DFT results

Within DFT-PBEsol, rhombohedral magnesium silicon nitride in R-3m, no. 166 is found to have a structural energy difference relative to the Pna21 form of 214.4 meV/atom.